transition-state theory on r²SCAN+rVV10 predicts that H2 adsorbed on a full inhibitor layer of butylphosphonic acid (bound by BuPO3H2 + OH* → PC4H10O3* + H2O; 3.4 per nm²) on OH-terminated a-MoO₃ (4.1 OH/nm²) as a model for molybdenum native oxide (1.46 nm² cell, gas at 10 Pa) (remark: this method missed its lab check on layers' densities and losses; one patch of a glass that a learned potential made; the reference surface relaxed to a lower form) has a log10 of the equilibrium site occupancy (fraction of sites) by the intact molecule at 250 °C, neglecting reactions of -7.7.
transition-state theory on r²SCAN+rVV10 predicts that tetraisopropoxohafnium adsorbed on a full inhibitor layer of aniline (bound by aniline → C6H6N* + ½ H2; 2.7 per nm²) on W(110) (clean surface) (1.48 nm² cell, gas at 10 Pa) (remark: not checked against measurements; with estimated vibrations) has a log10 of the equilibrium site occupancy (fraction of sites) by the intact molecule at 250 °C, neglecting reactions of -3.6.
transition-state theory on rev-vdW-DF2//r²SCAN+rVV10 gives tetrakis(dimethylamido)hafnium adsorbed on a full inhibitor layer of acetylacetone (enol) (bound by Hacac + OH* → C5H7O2* + H2O; 2.5 per nm²), less one molecule per cell, on non-crystalline RuO₂ skin on Ru(0001) carrying 3.8 OH groups per nm² (native oxide of ruthenium, modelled) (1.57 nm² cell, gas at 10 Pa) (remark: not checked against measurements; its electronic state is in doubt; one patch of a glass that a learned potential made; with estimated vibrations) a log10 of the equilibrium site occupancy (fraction of sites) by the intact molecule at 250 °C, neglecting reactions of -3.4.
transition-state theory on r²SCAN+rVV10 predicts that tetrakis(dimethylamido)hafnium adsorbed on a full inhibitor layer of aniline (bound by aniline → C6H6N* + ½ H2; 3.9 per nm²), less one molecule per cell, on Cu(100) (clean surface) (1.01 nm² cell, gas at 10 Pa) (remark: not checked against measurements; with estimated vibrations) has a log10 of the equilibrium site occupancy (fraction of sites) by the intact molecule at 250 °C, neglecting reactions of -5.7.